Simulation summary

Within HSE06, an As-vacancy defect close to the Al2O3-on-GaAs(001) interface (GaAs termination: Ga) (7.6 Å into the GaAs from interface 1, the upper cation-terminated (001) face of GaAs against Al2O3, at a site bonded to 4 Ga) (remark: one site in one model; one charge is only metastable; the defect moves or rebonds away from this site; not converged with the cell's size; this method missed its lab check; includes rebonding) is found to have a position of the vertical -1 → -2 level above the top of the valence band of GaAs of 1.72 eV, a Franck-Condon shift in the final state of the -1 → -2 charge transition of 0.46 eV, a position of the vertical -2 → -1 level above the top of the valence band of GaAs of 0.51 eV, a Franck-Condon shift in the final state of the -2 → -1 charge transition of 0.75 eV and a configuration coordinate displacement ΔQ for the -1/-2 transition of 15.9 amu^½ Å.